reaction MoHCp(CO)3* → MoH(cyclo[CCHCHCHCH])(CO)3* + H* on Mo(110) precovered with 1.7 (Cp) per nm², A = 1.75 nm² / optB88-vdW//rev-vdW-DF2 (remark: the same calculation in rev-vdW-DF2 missed its lab check on clean surfaces' barriers; the barrier may be too high, as the path starts above the reactants' lowest state) / energy of the transition state relative to the gas-phase reactant -3.61 eV
reaction Ru(Me-amd)2(CO)2* → Ru(CH3NC(CH3)NCH2)(Me-amd)(CO)2* + H* on Ru(0001) precovered with 23.9 B per nm², 1.59 nm² cell, Me-amd: N,N'-dimethylacetamidinate / rev-vdW-DF2 (remark: this method missed its lab check on clean surfaces' barriers; the saddle has no imaginary mode on a rigid slab; the surface itself rearranges; the search may have missed a lower arrangement of the layer) / energy of the transition state relative to the gas-phase reactant -2.11 eV
reaction Si2H6* → 2 SiH3* on Rh(211) precovered with 1.7 hfac per nm², 1.78 nm² cell, hfac: hexafluoroacetylacetonate / r2SCAN+rVV10//rev-vdW-DF2 (remark: the same calculation in rev-vdW-DF2 missed its lab check on clean surfaces' barriers; the layer has a lower arrangement that the search missed; the layer rearranges into a higher form than its reference, and a lower one may exist; the search may have missed a lower arrangement of the layer; the path may rise further; only an estimate, as no saddle converged; the slab's lower magnetic state isn't used) / energy of the transition state relative to the gas-phase reactant -0.30 eV
reaction Ir(EtCp)(cod)* → Ir(cyclo[C(CHCH3)CHCHCHCH])(cod)* + H* on Ir(211) precovered with 5.5 H per nm², 1.82 nm² cell, cod: 1,5-cyclooctadiene / RPBE//rev-vdW-DF2 (remark: any barrier to entering the layer is left out) / energy of the transition state relative to the gas-phase reactant 1.68 eV